Si, (C_{Si} + v_{Si}) complex, charge -1, spin 1/2, about Cs symmetry, nucleus: Si with 4 Si at 2.36 Å, 3.8 Å from the atom with the most spin by PBEsol on HSE06 geometries => net spin on the atom (in its Voronoi cell) 0.035 electrons